Simulation summary

YNi2 (space group Fd-3m) by PBE => net moment 0.0 μB per atom
RbCuHgF6 (space group Cccm) by r²SCAN => net moment 0.0 μB per atom
Cr4Si2N7 (space group P-3m1) by r²SCAN => net moment 0.0 μB per atom
Mn5O8 (space group R-3m) by PBE+U => net moment 1.5 μB per atom
ZrHgZn (space group P6_3mc) by PBEsol => net moment 0.0 μB per atom
TiW5C6 (space group R-3m) by r²SCAN => net moment 0.0 μB per atom
Mo2MnB2 (space group P4/mbm) by PBE => net moment 0.0 μB per atom
ordered Cs0.5K0.5Cl (space group I4_1/amd) by r²SCAN+rVV10 => net moment 0.0 μB per atom
Mg2MnNCl3 (space group P3m1) by r²SCAN => net moment 0.0 μB per atom
AuClF (space group I-42d) by rev-vdW-DF2 => net moment 0.0 μB per atom
Li4Ge7O16 (space group R-3m) by PBEsol => net moment 0.0 μB per atom
CoFe2O4 (space group R3m) by r²SCAN+U => net moment 0.7 μB per atom [experiment: CoFe2O4 (inverse spinel, Fd-3m): saturation moment per atom = 0.529 μB (extrapolated to 0 K)]
TiTaB4 (space group Cmcm) by r²SCAN => net moment 0.0 μB per atom
Np2SnO2 (space group I4/mmm) by PBE => net moment 1.4 μB per atom
NaLaTi2O6 (space group P4mm) by r²SCAN => net moment 0.0 μB per atom
W4CoSi (space group I422) by r²SCAN => net moment 0.1 μB per atom
HgCoF5 (space group C2/c) by r²SCAN+U => net moment 0.0 μB per atom
PtAuIn4 (space group P4/mmm) by r²SCAN => net moment 0.0 μB per atom
GdRh2GeSi (space group P4/nmm) by r²SCAN => net moment 0.0 μB per atom
TiTaVB6 (space group P6mm) by PBE => net moment 0.0 μB per atom
ScTaBe2B2 (space group P6_3/mmc) by r²SCAN => net moment 0.0 μB per atom
PbMg2F6 (space group C2/m) by HSE06 => net moment 0.0 μB per atom
CaRe2O6 (space group P21/c) by r²SCAN => net moment 0.0 μB per atom
Cs2AgFeCl6 (space group Cm) by r²SCAN+U+rVV10 => net moment 0.0 μB per atom
RhSiAs (space group Pmn21) by r²SCAN+rVV10 => net moment 0.0 μB per atom
V3Ni5B12 (space group Pm) by r²SCAN => net moment 0.0 μB per atom
CsCaBr2Cl (space group Pnma) by PBE => net moment 0.0 μB per atom
HfZrPd (space group P4/mbm) by PBE => net moment 0.0 μB per atom
Al3B2P4O16(PO4) (space group I-4) by r²SCAN => net moment 0.0 μB per atom
LiCuCoF6 (space group P4_2nm) by r²SCAN => net moment 0.0 μB per atom
Ta5OsSi2 (space group I4/mcm) by PBE => net moment 0.0 μB per atom
MnCl3 (space group R-3) by r²SCAN+U => net moment 1.0 μB per atom